Simulation summary

Formula; Space group; Case; Functional; Work function [eV]
Ag3 In3 Mg1; R-3; (11-20)-oriented surface; r²SCAN; 4.19